Computed values

When the reaction [C4H9S]* + MoO2(acac)2 → acac* + [C4H9S]MoO2(acac) (MoO2(acac)2 = bis(acetylacetonato)dioxomolybdenum) at a full inhibitor layer of butanethiol (bound by BuSH → C4H9S* + ½ H2; 5.6 per nm²), less one molecule per cell, on pristine TiN(100) (1.78 nm² periodic slab, gas held at 10 Pa) is calculated with transition-state theory on optB88-vdW//r2SCAN+rVV10 (remark: not checked against measurements; a higher saddle may lie on the way; a structure isn't fully relaxed; from a constrained structure, not a true saddle; the reference layer relaxed to a lower form; with estimated vibrations), the lg of the reactive collision probability at the surface at 250 °C is -32.3.